## Ta5WMo4 (P4/mmm)
DFT-PBEsol results
lowest zone-centre optic mode frequency (negative when imaginary): 44.77 1/cm